tetragonal BaTiO$_3$ in P4mm, Ni interstitial (Ni$_{\mathrm{i}}$), with the pure elements as reservoirs by HSE (remark: the perfect host is probably unstable at 0 K; a lower state may be missing; a hybrid suits this metal reservoir poorly; not checked against measurements) -> E$_{form}$ (E$_F$ at midgap) 0.47 eV, favoured charge state with the Fermi energy at the middle of the band gap 2 e, ΔE$_f$(q = +3) with the Fermi energy at the VBM -3.53 eV, ΔE$_f$(q = +2) with the Fermi energy at the VBM -2.90 eV, ΔE$_f$(q = +1) with the Fermi energy at the VBM -0.17 eV
gas-phase reaction NbF4(NiPr2) → NbF4 + NiPr2 by ωB97M-V//PBE0-D3(BJ) (remark: not checked against measurements) -> reaction enthalpy for bond cleavage at 298 K 295.4 kJ/mol, reaction free energy at 298 K and 1 bar 236 kJ/mol, reaction free energy at 500 K and 1 bar 195 kJ/mol, reaction free energy at 700 K and 1 bar 154 kJ/mol
Ru in P6$_3$/mmc, under a constant hydrostatic pressure of 4 GPa, in tension along [0001], other stresses relaxed, stress and strain counted from the hydrostatic state by r²SCAN -> minimum acoustic wave modulus ρv_min² (5% strain in tension) 150.5 GPa, minimum acoustic wave modulus ρv_min² (7.5% strain in tension) 126.0 GPa
Cs in P6$_3$/mmc, r2SCAN structure by GGA-PBEsol -> average carrier speed at the Fermi level 5.65 ×10⁵ m/s
all-amorphous Al$_2$O$_3$-on-InGaZn$_4$O$_7$ stack, O vacancy with added 2 H (charge +2; 1.2 Å into the amorphous Al2O3 from the interface; nearest its centre are H at 1.5 Å, Al at 1.9 Å and O at 2.0 Å) in a stack by PBEsol on HSE06 geometries (remark: atoms' shifts narrowly missed their lab check; one small model of the interface; includes a wider rearrangement of the stack) -> defect-induced Al 2p BE shift in the initial-state approximation (one atom, 2.3 Å from the defect center) 0.43 eV, defect-induced Zn 2p BE shift in the initial-state approximation (one atom, 2.7 Å from the defect center) 0.88 eV, defect-induced O 1s BE shift in the initial-state approximation (one atom, 2.8 Å from the defect center) 0.40 eV, defect-induced Zn 2p BE shift in the initial-state approximation (one atom, 2.9 Å from the defect center) 1.20 eV, defect-induced Al 2p BE shift in the initial-state approximation (one atom, 2.9 Å from the defect center) 0.93 eV, defect-induced O 1s BE shift in the initial-state approximation (one atom, 3.1 Å from the defect center) 0.91 eV
2×1-reconstructed Si(100) with both atoms of each dimer terminated by one Cl apiece, reaction HfCl4 → HfCl4 (which only trades Cl with the surface, and is left with no bond to it), 1.18 nm² cell, gas at 10 Pa by transition-state theory on rev-vdW-DF2//r2SCAN+rVV10 (remark: this method missed its lab check on sticking probabilities; a product has no bond to the surface, and might desorb) -> log10(k$_{rev}$/s⁻¹) at 250 °C 3.6
bare W(110) slab, (cyclopentadienyl)tris(dimethylamido)hafnium adsorbed on a full inhibitor layer of trimethoxy(phenyl)silane (bound by SiPh(OMe)3 → SiC9H13O3* + ½ H2; 1.3 per nm²), less one molecule per cell,, 1.48 nm² cell by transition-state theory on r2SCAN+rVV10 (remark: not checked against measurements; with estimated vibrations) -> Arrhenius activation energy E$_a$,des for desorption of the intact molecule, T = 250 °C 1.89 eV, log10 of the pre-exponential factor for molecular desorption in s⁻¹ at 250 °C 24.0, log10 of the molecular desorption rate constant in s⁻¹ at 150 °C 1.5, log10 of the molecular desorption rate constant in s⁻¹ at 250 °C 5.8, log10 of the molecular desorption rate constant in s⁻¹ at 350 °C 8.7
low-density a-InGaZnO$_4$ (ρ = 5.53 g/cm³), Zn atom (bonded to 4 O; 2.49 Å from the defect) at interstitial H (charge -1; as H on metal; nearest metals Zn at 1.8 Å, In at 1.9 Å, Zn at 2.5 Å, Ga at 2.8 Å and In at 3.1 Å) by HSE06 on r2SCAN geometries (remark: such values missed their lab check; a learned potential made the glass; usually not the lowest form at this charge) -> ⁶⁷Zn quadrupolar coupling constant C_Q 22.7 MHz
gas-phase ion-pair formation e⁻ + Hf(NEtMe) → Hf⁺ + NEtMe⁻ + e⁻ by CCSD(T)//ωB97X-D3(BJ) (remark: not checked against measurements; an atom's spin-orbit lowering may be too small) -> E$_{th}$ (thermochemical, 0 K) 9.80 eV
Al impurity at the Σ5 (310)[001] symmetric tilt grain boundary in face-centered cubic Rh, one solute atom per 0.91 nm² by r²SCAN (remark: not checked against measurements) -> solute energy at the most stable free-surface site on either side of the fracture, relative to substitutional solution in bulk Rh (negative = segregates) -0.39 eV
gaseous triethoxyborane (B(OEt)3), C atom (bonded to 3 H and C; one of 3 alike), isolated molecule by r2SCAN ΔSCF on r2SCAN+rVV10 geometries -> C 1s ionization potential (IP, relative to vacuum, aligned to one experimental line) 290.51 eV, XPS chemical shift of C 1s vs. C bonded to 4 H in CH$_4$(g) -0.33 eV, C 1s XPS shift due to initial-state effects, relative to C with 4 bonded H neighbors in CH$_4$ vapor 0.22 eV, final-state relaxation contribution to the C 1s chemical shift from carbon bonded to 4 hydrogen atoms in the free CH$_4$ molecule -0.55 eV
reaction Al(C2H5)2(EtCp)* → Al(C2H5)2* + (EtCp)* on Al/Ni-terminated NiAl(110) by r2SCAN+rVV10//rev-vdW-DF2 (remark: this method puts whole depositions too far uphill; a bond is so stretched that an adsorbate may be little more than its pieces) -> reaction energy relative to isolated adsorbed species, without coadsorbate interactions -0.33 eV
SiHI$_2$(ads) → SiHI(ads) + I(ads) on TiSi(210) (Si termination, b < c < a setting) by optB88-vdW//rev-vdW-DF2 (remark: not checked against measurements; a bond is so stretched that an adsorbate may be little more than its pieces) -> reaction energy relative to isolated adsorbed species, without coadsorbate interactions 0.00 eV
gaseous Fe(C4H6)(CO)3, name: (butadiene)tricarbonyliron by ωB97M-V//ωB97X-D3(BJ) (remark: not checked against measurements) -> first vertical ionization energy 7.98 eV, AIE 7.27 eV
MoO$_2$Cl$_2$ adsorbed on an amorphous HfO$_2$ surface carrying 6.7 F per nm², coverage 0.84 per nm², intact by r2SCAN+rVV10 (remark: one small patch, and a learned potential made the glass; the surface is metastable, as it has a lower form; at best metastable, as a reacted form is lower in r2SCAN+rVV10) -> substrate deformation energy E$_{def}$,sub 0.53 eV, deformation energy of the adsorbate 0.38 eV, adsorbate-surface interaction energy relative to the deformed fragments -2.38 eV, nonlocal dispersion contribution to the adsorption energy -0.39 eV, change in zero-point energy upon adsorption 0.04 eV, maximum adsorbate vibrational wavenumber (harmonic approximation) 957 cm⁻¹
Os in P63/mmc, H trapped at a vacancy, vacancies in equilibrium, under 1 bar of H2, if no compound forms by r2SCAN+rVV10 on rescaled r2SCAN geometries (remark: not checked against measurements) -> log10 of the hydrogen solubility (atoms per host atom) at 100 °C -49.4, log10 of the hydrogen solubility (atoms per host atom) at 400 °C -28.8, log10 of the hydrogen solubility (atoms per host atom) at 800 °C -19.2
free pair of neutral sodium and technetium atoms, lowest electronic state found, classical scattering by the repulsive part of the potential, by centre-of-mass energy by scalar-relativistic r2SCAN (remark: not checked against measurements) -> momentum transfer cross-section σ$_{mt}$ at a collision energy of 100 eV 3.43 Å², momentum transfer cross-section σ$_{mt}$ at a collision energy of 300 eV 1.94 Å², momentum transfer cross-section σ$_{mt}$ at a collision energy of 1000 eV 0.960 Å², momentum transfer cross-section σ$_{mt}$ at a collision energy of 3000 eV 0.453 Å²
tetragonal rutile SnO$_2$, Rh incorporated on the Sn sublattice (RhSn), charge -1 by r²SCAN (remark: such values missed their lab check, which had only other elements) -> initial-state Sn 3d core-level binding-energy shift relative to the perfect crystal, averaged over 2 atoms 3.2 Å from the defect center -0.51 eV, initial-state Sn 3d core-level binding-energy shift relative to the perfect crystal, averaged over 3 atoms 3.7 Å from the defect center -0.36 eV
gas-phase dissociative ionization e⁻ + InMe(SiMe3) → InMe⁺ + SiMe3 + 2 e⁻ by PBE0-D3(BJ)//ωB97X-D3(BJ) (remark: not checked against measurements) -> E$_{th}$ (thermochemical, 0 K) 8.40 eV
the reaction Mo(NH2)Cl4* → Mo(NH)Cl4* + H* on Mo/N-terminated β-Mo2N(001) by r2SCAN+rVV10//rev-vdW-DF2 (remark: this method puts whole depositions too far uphill; may include the slab's own magnetism) -> reaction energy relative to isolated adsorbed species, without coadsorbate interactions 0.33 eV
Li2PtGa in F-43m, r2SCAN structure by HSE06 + Boltzmann transport with a constant mean free path (remark: not checked against measurements) -> orbital contribution to the transverse MR ratio (3-axis avg., B·λ = 100 T·nm) 0.36 %, orbital contribution to the transverse MR ratio (3-axis avg., B·λ = 1000 T·nm) 16 %, orbital Δρ/ρ (B ∥ I, three-axis average, Bℓ = 100 T nm) 0.20 %, orbital Δρ/ρ (B ∥ I, three-axis average, Bℓ = 1000 T nm) 6.9 %
a 5-atom Pt cluster on bare AlN(10-10), lowest form found, unreacted with the surface by GGA-PBEsol (remark: the same calculation in r2SCAN+rVV10 missed its lab check; a larger cell may hold a lower, longer shape) -> energy gain per atom on clustering of isolated adatoms (positive if clustering is favorable) 0.86 eV, binding energy of one atom to the rest of the adsorbed cluster, relative to an isolated adatom (positive if bound) 1.16 eV, E$_f$/atom, referenced to the bulk metal 1.09 eV, fragmentation energy into adsorbed clusters of 3 and 2 atoms 2.02 eV
gas-phase dissociative electron attachment e⁻ + BMe(OMe)2 → B(OMe)2 + CH3⁻ by B2GP-PLYP-D3(BJ)//ωB97X-D3(BJ) (remark: not checked against measurements) -> E$_{th}$ (thermochemical, 0 K) 4.45 eV
monoclinic HfO$_2$, space group P21/c, with La on 6.25% and W on 3.12% of cation sites, stress-free, one quasi-random Hf29La2WO64 cell by HSE06 on r2SCAN+rVV10 geometries (remark: not checked against measurements) -> energy difference from the polar Pca2_1 phase, E − E(Pca2_1) -46.8 meV per formula unit